First-principles data

crystal, case, method, remark, d_min(Ga–O) [Å], maximum Ga–O bond length [Å], Ga(surface)-N(adsorbate) bond distance [Å]
pristine (010) facet of β-phase Ga2O3, "surface Ga atom (bonded to 3 O, and to N of the adsorbate; 0.1 Å above the adsorbate-free surface's top heavy atom) beside reacted SiH(NMe2)3 (split into C4H12N2Si (on Ga and O), H (on Ga) and C2H6N (on Ga)), coverage 0.73 per nm²", r2SCAN+rVV10, "the surface is metastable, as it has a lower form; other products may be lower", 1.80, 1.90, 1.89